Ru2B3 [No. 194], averaged over orientations, single crystal with fully diffuse surfaces | RPBE + a Boltzmann size-effect model (remark: not checked against measurements; its bulk resistivity comes from a calculation that missed its lab check) | resistivity of a 5 nm wide square wire at 295 K: 38.9 μΩ·cm | resistivity of a 10 nm wide square wire at 295 K: 22.4 μΩ·cm | resistivity of a 20 nm wide square wire at 295 K: 14.1 μΩ·cm | resistivity of a 50 nm wide square wire at 295 K: 9.07 μΩ·cm
CuBe [No. 221], (111) top surface, current in that plane and perpendicular to [10-1], single crystal with fully diffuse surfaces | r²SCAN + a Boltzmann size-effect model (remark: not checked against measurements; its bulk resistivity comes from a calculation that missed its lab check) | resistivity of a 5 nm wide square wire at 295 K: 16.3 μΩ·cm | resistivity of a 10 nm wide square wire at 295 K: 10.0 μΩ·cm | resistivity of a 20 nm wide square wire at 295 K: 6.83 μΩ·cm
MnP-type palladium monosilicide, (110) top surface, current in that plane and perpendicular to [001], single crystal with fully diffuse surfaces | r²SCAN + a Boltzmann size-effect model (remark: not checked against measurements; its bulk resistivity comes from a calculation that missed its lab check) | resistivity of a 5 nm wide square wire at 295 K: 35.6 μΩ·cm | resistivity of a 10 nm wide square wire at 295 K: 24.0 μΩ·cm | resistivity of a 20 nm wide square wire at 295 K: 18.4 μΩ·cm
niobium tin carbide MAX phase, averaged over orientations, single crystal with fully diffuse surfaces | PBEsol + a Boltzmann size-effect model (remark: not checked against measurements; its bulk resistivity comes from a calculation that missed its lab check) | resistivity of a 5 nm wide square wire at 295 K: 40.4 μΩ·cm | resistivity of a 10 nm wide square wire at 295 K: 28.1 μΩ·cm | resistivity of a 20 nm wide square wire at 295 K: 21.9 μΩ·cm | resistivity of a 50 nm wide square wire at 295 K: 18.4 μΩ·cm
fluorite-type PtGa2 [Fm-3m], (001) top surface, current in that plane and perpendicular to [110], single crystal with fully diffuse surfaces | r²SCAN + a Boltzmann size-effect model (remark: not checked against measurements; its bulk resistivity comes from a calculation that missed its lab check) | resistivity of a 5 nm wide square wire at 295 K: 27.6 μΩ·cm | resistivity of a 10 nm wide square wire at 295 K: 18.7 μΩ·cm | resistivity of a 20 nm wide square wire at 295 K: 14.4 μΩ·cm
TiRh3 [Pm-3m], averaged over orientations, single crystal with fully diffuse surfaces | PBEsol + a Boltzmann size-effect model (remark: not checked against measurements; its bulk resistivity comes from a calculation that missed its lab check) | resistivity of a 5 nm wide square wire at 295 K: 25.3 μΩ·cm | resistivity of a 10 nm wide square wire at 295 K: 18.2 μΩ·cm | resistivity of a 20 nm wide square wire at 295 K: 14.6 μΩ·cm | resistivity of a 50 nm wide square wire at 295 K: 12.5 μΩ·cm
Cu2ScAl [Fm-3m], averaged over orientations, single crystal with fully diffuse surfaces | r²SCAN + a Boltzmann size-effect model (remark: not checked against measurements; its bulk resistivity comes from a calculation that missed its lab check) | resistivity of a 5 nm wide square wire at 295 K: 39.2 μΩ·cm | resistivity of a 10 nm wide square wire at 295 K: 26.1 μΩ·cm | resistivity of a 20 nm wide square wire at 295 K: 19.4 μΩ·cm | resistivity of a 50 nm wide square wire at 295 K: 15.6 μΩ·cm
Cu2Al3 [P-3m1], (10-11) top surface, current in that plane and perpendicular to [-12-10], single crystal with fully diffuse surfaces | r²SCAN + a Boltzmann size-effect model (remark: not checked against measurements; its bulk resistivity comes from a calculation that missed its lab check) | resistivity of a 5 nm wide square wire at 295 K: 34.6 μΩ·cm | resistivity of a 10 nm wide square wire at 295 K: 20.9 μΩ·cm | resistivity of a 20 nm wide square wire at 295 K: 13.9 μΩ·cm